| compound | symmetry | case | functional | remark | result |
|---|---|---|---|---|---|
| PdNiGe | P4/nmm, #129 | Pt_Ni defect, 1 in 8 | PET-OMat-S (machine-learned potential) | - | substitution energy E_sub 0.09 eV |
| Fe10GaSn5 | Immm, #71 | - | r²SCAN | - | calculated E_g 0.00 eV |
| Ca2Sn2AsP | - | (110)-oriented film, about 12 Å thick | PBEsol | - | lattice parameter along the a axis 5.903 angstrom; length of lattice vector b 8.823 angstrom; ⟨d_NN⟩ 2.624 angstrom; thickness d from the bottommost to the topmost atom 9.147 angstrom |
| ScNi6P4 | P-6m2 | neutral P vacancy (6-fold site), 33-atom cell, from the pure elements | HSE06 | doubtful: it includes the strain energy of another functional's geometry | defect formation enthalpy ΔH_f 1.65 eV |